AM05 run on NaLa2TaSO5 (Pc) finished: calculated bandgap energy = 3.41 eV
hybrid DFT (HSE06) run on tetragonal WTiSi2 (P4mm), on the lattice of WMoSi2 finished: calculated bandgap energy = 0.00 eV
hybrid DFT (HSE06) run on rhombohedral Hf3P4 (R-3m), on the lattice of Th3P4 finished: calculated bandgap energy = 0.00 eV
HSE03+SOC run on rhombohedral Sc2TiN2 (R-3m) finished: calculated bandgap energy = 0.00 eV